Calculated properties

Hg₂SrGe₂ (space group I4/mmm) by PBEsol+D3(BJ) -> density of states within about 0.2 eV of the Fermi energy 0.392 states/eV per atom